The (100) surface plane of BaCoGe2Rh (I-4m2) (8.1 Å thick layer) was studied in optPBE-vdW, where its E_vac − EF equals 3.64 eV.
The (10-10) surface plane of Ag3Ca2Mg (P-3m1) (13.0 Å thick layer) was studied in DFT (PBEsol), where its E_vac − EF equals 3.32 eV.
The (101) surface plane of InRh2Ta2 (I4/mmm) (9.3 Å thick layer) was studied in DFT (PBEsol), where its E_vac − EF equals 4.29 eV.
The (0001) surface plane of N2Nb3 (R-3c) (10.3 Å thick layer) was studied in mBEEF, where its E_vac − EF equals 4.78 eV.
Within vdW-DF3-opt2, the (101) surface plane of Mg4Sr (I4/m) (12.8 Å thick layer) is found to have an E_vac − EF of 3.57 eV.
A (001)-cut slab of GeTi (roughly 9 Å in thickness, outermost Ti sites occupied by Si) was studied in DFT (PBEsol), where its E_vac − EF equals 4.65 eV.
The (001) surface plane of Pt2Ta (Cmcm) (4.7 Å thick layer) was studied in r2SCAN meta-GGA, where its E_vac − EF equals 4.76 eV.
Within HSE06 hybrid DFT, the (001) surface plane of AsNi2Sn (Pmmn) (6.5 Å thick layer) (remark: doubtful) is found to have an E_vac − EF of 3.82 eV.
A (010)-cut slab of FePRe (roughly 8 Å in thickness, outermost Fe sites occupied by Co) was studied in DFT (PBEsol), where its E_vac − EF equals 5.12 eV.
Within TM, the (110) surface plane of Al2TiV (P4/mmm) (9.6 Å thick layer) is found to have an E_vac − EF of 4.17 eV.
The (100) surface plane of CCr2Si2Y2 (C2/m) (4.3 Å thick layer) was studied in DFT (PBEsol), where its E_vac − EF equals 3.73 eV.
Within r2SCAN meta-GGA, the (110) surface plane of AgRh2Si (P4/mmm) (6.1 Å thick layer) is found to have an E_vac − EF of 4.91 eV.